WS2 co-doped with 10^18 cm⁻³ Ta and 10^19.3 cm⁻³ Cl and grown at 650 °C with an anion share of 0.3 / our DFT code (r2SCAN) / log10 hole carrier concentration (cm-3) 0.6819 / chemical-potential supersaturation 0.972 eV
GaSe (dopant: Zn, doping density: 10^17.2/cm³, growth: 650 °C at anion share 0.9) / our DFT code (r2SCAN) / log10 hole carrier concentration (cm-3) 16.74 / acceptor level above the valence band maximum 0.149 eV / chemical-potential supersaturation -0.164 eV
SnS (dopant: Na, doping density: 10^20.3/cm³, growth: 700 °C at anion share 1) / HSE (33% exact exchange) defect energies in mass action / log10 hole carrier concentration (cm-3) 20.30 / chemical-potential supersaturation 0.0373 eV
GaP (dopant: Zn, doping density: 10^17.05/cm³, growth: 800 °C at anion share 0.7) / HSE (33% exact exchange) defect energies in mass action / log10 hole carrier concentration (cm-3) 17.02 / base-10 logarithm of the equilibrium solubility in cm⁻³ 18.91 / chemical-potential supersaturation -0.790 eV
GaSb–AlSb alloy (40% AlSb) doped with Ge to 10^18.6 cm⁻³, grown at 450 °C, anion share 0 and a hydrogen partial pressure of 10^−3 bar, with a post-growth anneal at 350 °C / VASP (PBEsol with hybrid band edges) / log10 hole carrier concentration (cm-3) 18.60 / acceptor level above the valence band maximum 0.0187 eV / decimal logarithm of the compensation charge density in cm⁻³ 15.58 / chemical-potential supersaturation -0.285 eV
sample of BP with 10^19.65 Be and 10^15.4 N dopant atoms per cubic centimeter that was grown at 1100 °C (anion share 0.5, hydrogen pressure 10^−1 bar) before annealing at 700 °C / VASP (PBEsol with hybrid band edges) / log10 hole carrier concentration (cm-3) 19.64 / decimal logarithm of the compensation charge density in cm⁻³ 17.46 / base-10 logarithm of the equilibrium solubility in cm⁻³ 17.39 / chemical-potential supersaturation 0.494 eV
SnS-based alloy (SnSe fraction: 50%, dopant: Tl, doping level: 10^19.04/cm³, growth temp.: 300 °C, anion share: 1) / VASP (PBEsol) / log10 hole carrier concentration (cm-3) 19.34 / acceptor level above the valence band maximum 0.00130 eV / chemical-potential supersaturation -0.403 eV
ZnTe (dopant: Li, doping density: 10^20.6/cm³, growth: 1000 °C at anion share 1) / HSE (33% exact exchange) defect energies in mass action / log10 hole carrier concentration (cm-3) 19.75
GaSb (dopant: Cd, doping density: 10^18.43/cm³, growth: 500 °C at anion share 0.9) / our DFT code (r2SCAN) / log10 hole carrier concentration (cm-3) 18.43 / acceptor level above the valence band maximum 0.0120 eV / base-10 logarithm of the equilibrium solubility in cm⁻³ 20.09 / chemical-potential supersaturation -0.492 eV
InP doped to 10^16.8 cm⁻³ with zinc and grown at 620 °C in 10^0 bar of hydrogen with the anion chemical potential a fraction 0.8 of the way from the anion-poor to the anion-rich limit / our DFT code (r2SCAN) / log10 hole carrier concentration (cm-3) 16.79 / decimal logarithm of the compensation charge density in cm⁻³ 13.09 / base-10 logarithm of the equilibrium solubility in cm⁻³ 18.40 / chemical-potential supersaturation -0.458 eV
GaSb (dopant: Zn, doping density: 10^20.22/cm³, growth: 700 °C at anion share 0.67) / our DFT code (r2SCAN) / log10 hole carrier concentration (cm-3) 20.22 / acceptor level above the valence band maximum 0.0106 eV / decimal logarithm of the compensation charge density in cm⁻³ 14.95 / chemical-potential supersaturation -0.462 eV
InSe doped to 10^18.22 cm⁻³ with phosphorus and grown at 650 °C in 10^0 bar of hydrogen with the anion chemical potential a fraction 1 of the way from the anion-poor to the anion-rich limit / VASP (PBEsol with hybrid band edges) / log10 hole carrier concentration (cm-3) 1.428
Ge:Ga ([Ga] = 10^18.9 cm⁻³) grown at 900 °C / our DFT code (r2SCAN) / log10 hole carrier concentration (cm-3) 18.91 / acceptor level above the valence band maximum 0.00847 eV / chemical-potential supersaturation -1.06 eV
ZnTe, doped with 10^17.26 cm⁻³ Cu and 10^17.5 cm⁻³ S, grown at 1000 °C with anion share 0.75 / VASP (PBEsol) / log10 hole carrier concentration (cm-3) 19.19 / decimal logarithm of the compensation charge density in cm⁻³ 13.53 / base-10 logarithm of the equilibrium solubility in cm⁻³ 20.51 / chemical-potential supersaturation -0.825 eV
crystal of GaAs with zinc doping of 10^18.3 per cm³, thermally annealed at 475 °C following 950 °C growth at anion share 0.6 under hydrogen at 10^−1 bar / VASP (PBEsol with hybrid band edges) / log10 hole carrier concentration (cm-3) 18.30 / decimal logarithm of the compensation charge density in cm⁻³ 15.81 / chemical-potential supersaturation -0.979 eV
crystal of GaAs with germanium doping of 10^18 per cm³, thermally annealed at 350 °C following 1000 °C growth at anion share 0 under hydrogen at 10^−3.5 bar / HSE (33% exact exchange) defect energies in mass action / log10 hole carrier concentration (cm-3) 17.78 / decimal logarithm of the compensation charge density in cm⁻³ 14.15 / base-10 logarithm of the equilibrium solubility in cm⁻³ 20.14 / chemical-potential supersaturation -0.941 eV